Simulation summary

Fm-3m NbC(100) on Fm-3m Al(100) by r²SCAN+rVV10 -> work per unit area to separate the interface into two free surfaces 1.63 J m⁻², d$_{min}$ (film–substrate) 2.23 Å, work function of NbC minus that of Al -0.644 eV